DFT results

Ba4CaS5 (I4/mmm) by DFT (r2SCAN) (remark: without LO-TO splitting) => maximum zone-center phonon frequency (no LO-TO splitting) 293 cm-1